DFT results

1. WCrSi4 in Cmmm, -1.6% biaxial strain in the (001) plane: PET-OMAD-S (machine-learned potential) mean atomic volume 12.3 Å3/atom